First-principles data

LaPt3S4 (Pm-3n, cubic) was studied in r2SCAN+rVV10, where its energy of formation equals -1.08 eV per atom.
La3Cu4Ge4 (Immm) was studied in GGA-PBEsol, where its energy of formation equals -0.65 eV per atom.
Within r2SCAN+rVV10, AgAlSe2 (P3m1, trigonal) is found to have an energy of formation of -0.64 eV per atom.
Within r2SCAN+rVV10, TlCl3 (Pnnm) is found to have an energy of formation of -0.91 eV per atom. When TlCl3 (CrCl3 type) is measured, the formation enthalpy is -315 kJ/mol, or -0.816 eV/atom.
NaBiMoO6 (R3, rhombohedral) was studied in r2SCAN+U, where its energy of formation equals -1.49 eV per atom.
Ca2Pd3Ge (R-3m, rhombohedral) was studied in r²SCAN, where its energy of formation equals -0.81 eV per atom.
Within r²SCAN, Li2BaSiTe4 (I-42m) is found to have an energy of formation of -1.06 eV per atom.
Within r2SCAN+D4, sulvanite-type Cu3TaTe4 is found to have an energy of formation of -0.30 eV per atom.
Rb2O2 (Immm, orthorhombic) was studied in r²SCAN, where its energy of formation equals -1.13 eV per atom. As measured, it has a formation enthalpy of -472 kJ/mol (298 K).
Within r2SCAN+rVV10, CuAlSnTe4 (I-4, tetragonal) is found to have an energy of formation of -0.30 eV per atom.
In2GaAs3 (I-4m2, tetragonal) was studied in HSE06+D3, where its energy of formation equals -0.31 eV per atom.
Within r²SCAN, Tl2Zn3S4 (P-4m2, tetragonal) is found to have an energy of formation of -0.75 eV per atom.
Ca3Ni5In (P-3m1, trigonal) was studied in GGA-PBE, where its energy of formation equals -0.20 eV per atom.
Within r²SCAN, Be3Te2IBr (I-42d, tetragonal) is found to have an energy of formation of -0.63 eV per atom.
Cu3PSe2S2 (Pmn21, orthorhombic) was studied in r2SCAN+rVV10, where its energy of formation equals -0.27 eV per atom.
CsYSe2 (P63/mmc) was studied in r²SCAN, where its energy of formation equals -2.03 eV per atom.